First-principles data

According to DFT-r2SCAN, a rhenium substitutional on indium (ReIn) in ordered In0.125Al0.875N (Cm) (an ordered alloy) (remark: the spin is unsure) has a local moment on the Re atom (charge +2, in its PAW sphere) of 1.51 μB and a local moment on the Re atom (charge +1, in its PAW sphere) of 0.81 μB.